Computed values

Crystal	System	Theory	Remark	Result
clean (100) surface of TiN	reaction [C5H7O2]* + Mo(CO)6 → [C5H7O2]Mo(CO)5* + CO at a full inhibitor layer of acetylacetone (enol) (bound by Hacac → C5H7O2* + ½ H2; 3.4 per nm²), slab cell with a surface area of 1.78 nm²	r²SCAN+rVV10	not checked against measurements; from a constrained structure, not a true saddle; its electronic state is in doubt	surface reaction barrier starting from the adsorbed state 4.00 eV
pristine W(110)	reaction MoCl5 → MoCl4* + Cl* at a full inhibitor layer of butanethiol (bound by BuSH → C4H9S* + ½ H2; 6.1 per nm²), supercell area 1.48 nm², p_gas = 10 Pa	transition-state theory on r²SCAN+rVV10	not checked against measurements; each molecule is taken to wait as the bound ion; from a constrained structure, not a true saddle; the adsorbed precursor is ionized, so this holds only at about one per cell; the final products' energy is unknown; the inhibitors move aside, over an unknown barrier; the top may be a constrained point on the way into the layer; with estimated vibrations	log10 of the net turnover frequency in s⁻¹ at 250 °C, neglecting competing reactions -20.7; log10 of the net turnover frequency in s⁻¹ at 400 °C, neglecting competing reactions -15.1; log10 of the net turnover frequency in s⁻¹ at 550 °C, neglecting competing reactions -12.5
a-SiO2 with a surface OH coverage of 4.1 per nm²	reaction [C8H18O3P]* + Ru(tmm)(CO)3 → [C8H18O3P]Ru(tmm)(CO)2* + CO (Ru(tmm)(CO)3 = tricarbonyl(trimethylenemethane)ruthenium) at a full inhibitor layer of octylphosphonic acid (bound by OctPO3H2 + OH* → PC8H18O3* + H2O; 4.1 per nm²), less one molecule per cell,, slab cell with a surface area of 1.45 nm²	rev-vdW-DF2//r²SCAN+rVV10	not checked against measurements; one patch of a glass that a learned potential made; the reference layer relaxed to a lower form; the slab has a lower form	reaction energy from the separated reactants to the adsorbed products 1.73 eV
a-HfO2 with a surface OH coverage of 6.7 per nm²	reaction [C5H9O2]* + HfCl4 → Cl* + [C5H9O2]HfCl3* at a full inhibitor layer of pivalic acid (bound by tBuCOOH + OH* → C5H9O2* + H2O; 3.3 per nm²), less one molecule per cell,, slab cell with a surface area of 1.19 nm²	optB88-vdW//r²SCAN+rVV10	not checked against measurements; in the adsorbed product the ligand only bridges to the surface; one patch of a glass that a learned potential made	reaction energy from the separated reactants to the adsorbed products -2.26 eV
pristine Cu(111)	reaction C4H7O2* + H2 → nPrCOOH + H* at a full inhibitor layer of butanoic acid (bound by nPrCOOH → C4H7O2* + ½ H2; 6.1 per nm²), supercell area 1.48 nm², p_gas = 10 Pa	transition-state theory on rev-vdW-DF2//r²SCAN+rVV10	r2SCAN+rVV10 missed its lab check on layers' densities and losses	Arrhenius activation energy of the surface reaction starting from the adsorbed state at 250 °C 0.53 eV; log10(k/s⁻¹) from the adsorbed state at 250 °C 7.8; log10 k_r (reverse reaction, k_r in s⁻¹) at 250 °C 7.2; log10 of the reactive sticking probability at 250 °C -8.3
Ru(0001), with a quarter layer of O in hcp hollows (2×2)	reaction C3H9Si* → CH3* + C2H6Si* at a full inhibitor layer of (dimethylamino)trimethylsilane (bound by SiMe3(NMe2) → SiC3H9* + C2H6N*; 1.1 per nm²), 1.76 nm² cell	transition-state theory on rev-vdW-DF2//r²SCAN+rVV10	r2SCAN+rVV10 missed its lab check on layers' densities and losses; with estimated vibrations	k_B T² d ln k_fwd/dT at 250 °C 1.00 eV; base-10 logarithm of the forward rate constant in s⁻¹ at 250 °C 3.2; log10 of the forward rate per site in s⁻¹ at 250 °C, ignoring the reverse reaction 3.2